Calculated properties

[r2SCAN+rVV10] bare monoclinic HfO2(-111), band of the rock of CH3 bonded to N (the highest in wavenumber of 3 such; 2 modes per cell) at the reacting site after the step SiMe2(NMe2)2 → SiMe2(NMe2)* + NMe2*, 1.3 nm² cell (remark: such values missed their lab check in r2SCAN+rVV10; the product may have lower forms): lower end of the band's harmonic frequency range = 1253 cm-1, maximum harmonic wavenumber among the band's modes = 1260 cm-1
[rev-vdW-DF2] interstitial F atom beneath the Pd(111) surface, adsorbate density 10.1 F nm⁻² (6/cell), lowest-energy subsurface position of the weakest-bound atom for depths down to 2.15 Å, remaining adsorbates on the surface (remark: this method missed its lab check on pure metals; a host atom moved far off its site; metastable, as a structure with a displaced host atom lies lower; reference state: metastable, as a structure with a displaced host atom lies lower): relative energy vs. surface F = 0.48 eV
[DD-RSH-CAM] galena (lead sulfide), Li dopant on a Pb site (Li_{Pb}) (remark: this method missed its lab check): highest stable charge q = 0.00 e, lowest thermodynamically stable charge state = -1 e
[r2SCAN+rVV10 on rev-vdW-DF2 geometries] uncoated rutile-phase GeO2(110), ordered monolayer of the phosphonic acid C10H6F17O3P (R-PO(OH)2 → RPO3H* + H*, R = 1H,1H,2H,2H-perfluorodecyl, H* on a surface anion), Γ = 2.24 molecules nm⁻², 2/cell (remark: this kind of calculation missed its lab check; sensitive to the slab's thickness; such changes were mostly too negative; protons moved, so the layer isn't quite the equation's product): work function shift relative to the uncoated surface, from the vacuum potential step in the absence of band bending = -0.89 eV
[r2SCAN on r2SCAN+rVV10 geometries] vacuum-separated Hf0.5Zr0.5O2 (100) slab containing 6 cation planes and constructed from the non-centrosymmetric orthorhombic structure (space group Pca2_1), polar axis c, Hf and Zr in alternating planes, 1×2 cell, bare, doped with 1 Mg for Hf and 1 O vacancy per 51 Å² cell, dopants in the outermost cation layer at the face with the lower vacuum level before doping (remark: the same calculation in r2SCAN+rVV10 missed its lab check; the doped film is only metastable with the dopants in the middle; includes a rearrangement of a face with the dopants in the middle): segregation energy from the film center, negative if favorable = -1.246 eV per Mg
[BEEF-vdW on rev-vdW-DF2 geometries] pristine (111) facet of Rh, ordered monolayer of the carboxylic acid C5H10O2 (R-COOH → RCOO* + ½ H2, R = butyl), Γ = 4.02 molecules nm⁻², 1/cell (remark: not checked against measurements): grafting energy per molecule from the vapour onto the ungrafted surface (favourable when negative) = -0.82 eV, φ (uncoated substrate) = 5.36 eV
[PBEsol] nickel [Fm-3m], pure shear stress on the (111) plane in the [-1-12] direction: lowest phonon frequency at 14% shear strain (small-supercell wavevectors, translational modes excluded, negative if imaginary) = 2.07 THz
[collision-limit rate theory on PBE0-D3(BJ)//ωB97X-D3(BJ)] gas-phase protolysis Co(acac)2 + H2O2 → Co(acac)(OOH) + Hacac, Hacac: acetylacetone (enol), acac: acetylacetonate (remark: the same calculation in ωB97M-V missed its lab check on rates; no saddle was found, and the real rate may be far lower): log10 of an upper limit on the rate constant (cm³ molecule⁻¹ s⁻¹) at 100 °C in the high-pressure limit = -21.5, log10 of an upper limit on the rate constant (cm³ molecule⁻¹ s⁻¹) at 200 °C in the high-pressure limit = -18.4, log10 of an upper limit on the rate constant (cm³ molecule⁻¹ s⁻¹) at 300 °C in the high-pressure limit = -16.5, log10 of an upper limit on the rate constant (cm³ molecule⁻¹ s⁻¹) at 400 °C in the high-pressure limit = -15.1
[PBEsol on rescaled r2SCAN geometries] Al3Ir [P63/mmc], free-standing 0.77 nm thick (0001) film, 6 atomic layers, both faces Al-terminated and cut 1.32 Å above the next Al/Ir layer, 300 K, current along [1-100] (remark: not checked against measurements): conductance per unit width in the ballistic limit = 5.54 G₀/nm, ballistic conductance per unit cross-sectional area = 0.555 ×10¹⁵ S/m², ballistic conductance per unit area normalised by its bulk value = 2.10, (σ/τ)/(σ/τ)_bulk at equal constant τ = 2.16, fraction of the ballistic conductance carried by the more conductive spin channel = 50 %
[B2GP-PLYP-D3(BJ)//ωB97X-D3(BJ)] the gas-phase dissociative ionization e⁻ + SbMe2(NEtMe) → SbMe(NEtMe)⁺ + CH3 + 2 e⁻ (remark: not checked against measurements): 0 K thermochemical threshold energy = 8.58 eV
[r2SCAN+rVV10] Cl-exchanged Ge(100)-(2×1):H (one H per dimer atom) with 4.7 H per nm² converted to Cl, reaction H(surface) + HCl(g) → Cl(surface) + H2(g), lateral cell area of 1.28 nm² (remark: this method missed its lab check on metals): average ΔE of reaction over the coverage range from zero to the present coverage = -0.64 eV, average reaction energy from 3.1 per nm² to this coverage = -0.57 eV
[RPBE] rhodium silicide [P2_13], B20 structure, shear on the (001) plane in the [010] direction, all other stress components relaxed to zero (remark: the same calculation in r2SCAN missed its lab check): ideal shear strength τ_max (first peak of true stress vs. strain) = 9.87 GPa